Calculated properties

compound  system  theory  remark  oxygen-17 quadrupolar coupling C_Q [MHz]
amorphous InGaZnO4  O atom (bonded to 1 In and 2 Ga; 3.45 Å from the defect) at an O vacancy (charge 0; the missing O was bonded to 3 In and 1 Zn; nearest metals Zn at 1.6 Å, In at 2.0 Å, In at 2.3 Å, In at 2.5 Å and Zn at 3.0 Å)  HSE06 on r2SCAN geometries  such values missed their lab check; a learned potential made the glass  4.55